First-principles data

r²SCAN gives La3Pt8In in R3m, #160 a DOS at E_F with SOC of 0.52 per eV per atom. r2SCAN+rVV10 gives AgGeTe4 in P21/m, #11 a DOS at E_F with SOC of 0.39 per eV per atom.